DFT results

Nb2VC2, (001) film, about 11 Å thick (on the ordered crystal's own axes) | optB88-vdW | DOS near E_F (about ±0.2 eV): 0.675 states/eV per atom
tetragonal Ni3Fe [#123] | HSE12s | DOS near E_F (about ±0.2 eV): 0.402 states/eV per atom | electron spin polarization in an energy window around E_F: -50.19 % | maximum site-projected spin moment: 3.443 μB [measured: Ni3Fe (Cu3Au type, Pm-3m): ordered moment 2.97 μB (for Fe, ordered, neutron diffraction)]